DFT results

1. two-layer pseudowollastonite (CaO3Si), Lu substitutional on Ca (LuCa) (site 2 of 2), 1 in 6: r2SCAN substitutional energy 2.0 eV
2. SrCuF4 in I4/mcm, neutral Sr vacancy, 24-atom cell: MN15 (remark: doubtful: the run may have ended in a false, metastable or unconverged electronic or spin state) theoretical largest eigenvalue gap in the neighborhood of the Fermi level 3.154 eV, theoretical electronic gap between occupied and empty levels 0.000 eV, largest local spin magnetic moment μ_spin 0.517 μ_B
3. FeLa2LiO6 in R-3, Pd substitutional on Li (PdLi), 1 in 4: PBEsol (remark: not the ground state) theoretical electronic gap between occupied and empty levels 0.000 eV
4. Cs4IrO4 in C2/m: HSEsol theoretical band gap 2.0 eV